## orthorhombic Hf0.5Zr0.5O2(100) on amorphous SiO2, Si atom (bonded to 4 O at 1.61 to 1.74 Å and 1 H at 1.62 Å; bonded to the added H; 0.5 Å into the amorphous SiO2 from the interface) at interstitial H (charge -1; 0.4 Å into the amorphous SiO2 from the interface) in a stack
PBEsol ΔSCF on HSE06 geometries results
remark: atoms' shifts narrowly missed their lab check; one small model of the interface; the alloy is an ordered stand-in; the frozen core made Si's shifts 12% too large in test molecules
initial-state component of the Si 2p binding-energy shift, referenced to the average peak position inside the pristine a-SiO<sub>2</sub>: -0.57 eV
core-hole screening part of the silicon 2p XPS peak shift from the mean position inside the defect-free amorphous SiO<sub>2</sub> layer: -0.75 eV

## SiO2 on the polar faces of 4H-SiC, Si atom (bonded to 3 O at 1.60 to 1.61 Å and 1 F at 1.60 Å; bonded to the added F; 2.6 Å into the amorphous SiO2 from the interface at the Si face (0001) of 4H-SiC) at an O vacancy with added F (charge 0; spin moment 1 μB; 1.0 Å into the amorphous SiO2 from the interface at the Si face (0001) of 4H-SiC) in a stack
PBEsol ΔSCF on HSE06 geometries results
remark: atoms' shifts narrowly missed their lab check; one small model of the interface; the frozen core made Si's shifts 12% too large in test molecules; includes this model's interface dipole
Si 2p core-level shift in the initial-state approximation, relative to the average for atoms inside the 4H-SiC in the absence of the defect: 1.42 eV
final-state (FS) part of the silicon 2p photoemission line shift from the interior average of the 4H-SiC in the absence of the defect: 1.40 eV

## SiO2 on Si(001) (model 3), Si atom (bonded to 1 H at 1.48 Å and 3 Si at 2.31 to 2.33 Å; bonded to the added H; 2.1 Å into the Si from the interface) at a Si vacancy with added 3 H (charge 0; spin moment 1 μB; 3.3 Å into the Si from the interface) in a stack
PBEsol ΔSCF on HSE06 geometries results
remark: atoms' shifts narrowly missed their lab check; one small model of the interface; the frozen core made Si's shifts 12% too large in test molecules
Si 2p chemical shift due to initial-state effects, relative to the same atom in the defect-free system: -0.27 eV
final-state term of ΔE<sub>B</sub>(Si 2p) relative to the same atom in the defect-free model: 0.20 eV

## SiO<sub>2</sub>-on-Si<sub>3</sub>N<sub>4</sub> structure, Si atom (bonded to 3 N at 1.60 to 1.68 Å; 2.1 Å from the defect's centre; 6.6 Å into the amorphous Si3N4 from the interface) at an N vacancy (charge 0; spin moment 1 μB; 6.2 Å into the amorphous Si3N4 from the interface) in a stack
PBEsol ΔSCF on HSE06 geometries results
remark: atoms' shifts narrowly missed their lab check; one small model of the interface; the frozen core made Si's shifts 12% too large in test molecules
initial-state component of the Si 2p binding-energy shift, referenced to the average peak position inside the pristine a-Si<sub>3</sub>N<sub>4</sub>: -0.03 eV
core-hole screening part of the silicon 2p XPS peak shift from the mean position inside the defect-free amorphous Si<sub>3</sub>N<sub>4</sub> layer: -0.20 eV